Calculated properties

Formula & Symmetry & Theory & Film's extinction coefficient k at 248 nm & Film's refractive index n at 248 nm \\
\hline
Mn-Co compound Mn$_{8}$Co & I4/mmm & r2SCAN, with independent particles & 2.67 & 1.85 \\